First-principles data

We ran r2SCAN ΔSCF on r2SCAN+rVV10 geometries on a C atom (in C4H10GaO3; bonded to 3 H and C) of the adsorbed product of the step O-GaEt2* + O3 → O-GaEt(CH2CH2-OOOH)* (earlier: GaEt3 binds at O-H and loses Et as C2H6) on hydroxylated β-Ga$_{2}$O$_{3}$(010) (5.8 terminal OH/nm², 5.8 bridging OH/nm²) (at a coverage of 0.73/nm²) (remark: its lab check passed, but had no case like this; the product may have lower forms) and found that its core-level C 1s binding energy (from the vacuum level of the adsorbate-free surface, calibrated to one measured line) is 289.59 eV.
We ran HSE06 ΔSCF on r2SCAN+rVV10 geometries on a C atom (in CO; bonded to O, and to N and Si of the surface) of reacted Mo(CO)6 (split into C5MoO5 (on N and Si) and CO (on N and Si)) on bare β-Si$_{3}$N$_{4}$ (0001) surface (at a coverage of 0.67/nm²) (remark: its lab check passed, but had no case like this; the surface is metastable, as it has a lower form; other products may be lower; less sure, as electrons probably drifted into a level that the hole pulls down) and found that its core-level C 1s binding energy (from the vacuum level of the adsorbate-free surface, calibrated to one measured line) is 293.03 eV.
We ran r2SCAN ΔSCF on r2SCAN+rVV10 geometries on a C atom (bonded to H, O and 2 C) of intact adsorbed AlMe2(OiPr) on (101) face of alpha-cristobalite (SiO$_{2}$) bearing 4.9 fluorine atoms per square nanometer (at a coverage of 0.61/nm²) (remark: its lab check passed, but had no case like this) and found that its core-level C 1s binding energy (from the vacuum level of the adsorbate-free surface, calibrated to one measured line) is 293.27 eV.
When a C atom (in C4H12N2Ti; bonded to 3 H and N; C-N 1.44 Å; one of 3 alike) of the adsorbed product of the step Ti(NMe2)3* → Ti(NMe2)2* + NMe2* (earlier: Ti(NMe2)4 dissociates at its bond to NMe2) on bare Cu(111) (coverage 1.14 per nm²) is calculated with PBEsol ΔSCF on r2SCAN+rVV10 geometries (remark: its lab check passed, but had no case like this; the product may have lower forms), the core-level C 1s binding energy (from the Fermi level, calibrated to one measured line) is 285.69 eV.
We ran r2SCAN ΔSCF on r2SCAN+rVV10 geometries on a C atom (in C4H13N2OZr; bonded to 3 H and N; one of 4 alike) of the adsorbed product of the step O-Zr(NMe2)3* + H2O → O-Zr(NMe2)2(OH)* + HNMe2 (earlier: Zr(NMe2)4 binds at O-H and loses NMe2 as HNMe2) on La$_{2}$O$_{3}$(0001) (hexagonal, hydroxylated, 10.0 OH/nm²) (at a coverage of 0.83/nm²) (remark: its lab check passed, but had no case like this; one of several forms of this termination; the surface is metastable, as it has a lower form; the product may have lower forms; a little less sure, as it converged slowly) and found that its core-level C 1s binding energy (from the vacuum level of the adsorbate-free surface, calibrated to one measured line) is 289.17 eV.
When a C atom (in C2H6Al; bonded to 3 H and Al) of the adsorbed product of the step AlHMe2 → AlMe2* + H* on bare Mo(110) (coverage 0.89 per nm²) is calculated with RPBE ΔSCF on r2SCAN+rVV10 geometries (remark: its lab check passed, but had no case like this; the product may have lower forms), the core-level C 1s binding energy (from the Fermi level, calibrated to one measured line) is 283.40 eV.
We ran r2SCAN ΔSCF on r2SCAN+rVV10 geometries on a C atom (bonded to 2 H, C and S) of intact adsorbed EtSH on OH-terminated α-Al$_{2}$O$_{3}$(1$\bar{1}$02) with terminal and bridging OH densities of 4.1 and 4.1 nm⁻², respectively (at a coverage of 0.82/nm²) (remark: its lab check passed, but had no case like this; at best metastable, as a reacted form is lower) and found that its core-level C 1s binding energy (from the vacuum level of the adsorbate-free surface, calibrated to one measured line) is 290.41 eV.
When a C atom (in C2H4; bonded to 2 H and C, and to Ge of the surface) of reacted C2H4 (inserted into a surface Ge-Si bond) on Si$_{0.5}$Ge$_{0.5}$(100)(2×1) surface with one chlorine atom bonded to each end of every dimer (at a coverage of 0.82/nm²) is calculated with r2SCAN ΔSCF on r2SCAN+rVV10 geometries (remark: one random arrangement of the alloy; other products may be lower), the core-level C 1s binding energy (from the vacuum level of the adsorbate-free surface, calibrated to one measured line) is 289.72 eV.
We ran r2SCAN ΔSCF on r2SCAN+rVV10 geometries on a C atom (bonded to 3 H and C) of intact adsorbed MeCHO on amorphous Si2N2O with 1.7 NH2, 3.4 OH and 3.4 NH per nm² (coverage 0.85 per nm²) (remark: its lab check passed, but had no case like this; one small patch, and a learned potential made the glass; the surface is metastable, as it has a lower form; at best metastable, as a reacted form is lower) and found that its core-level C 1s binding energy (from the vacuum level of the adsorbate-free surface, calibrated to one measured line) is 290.19 eV.
We ran PBEsol ΔSCF on r2SCAN+rVV10 geometries on a C atom (bonded to 2 H, C and I) of intact adsorbed EtI on clean (0001) surface of cobalt (at a coverage of 1.19/nm²) (remark: its lab check passed, but had no case like this; at best metastable, as a reacted form is lower) and found that its core-level C 1s binding energy (from the Fermi level, calibrated to one measured line) is 284.18 eV.
When a C atom (bonded to 3 H and N; C-N 1.45 Å; one of 9 alike) of intact adsorbed Ta(NMe2)5 on bare monoclinic HfO2(-111) (coverage 0.76 per nm²) is calculated with PBEsol ΔSCF on r2SCAN+rVV10 geometries (remark: its lab check passed, but had no case like this; partly dissociated, with a bond stretched by over 18%), the core-level C 1s binding energy (from the vacuum level of the adsorbate-free surface, calibrated to one measured line) is 290.78 eV.
We ran RPBE ΔSCF on r2SCAN+rVV10 geometries on a C atom (bonded to 3 H and N; one of 8 alike) of intact adsorbed Hf(NMe2)4 on clean (111) surface of palladium (at a coverage of 0.95/nm²) (remark: its lab check passed, but had no case like this) and found that its core-level C 1s binding energy (from the Fermi level, calibrated to one measured line) is 284.79 eV.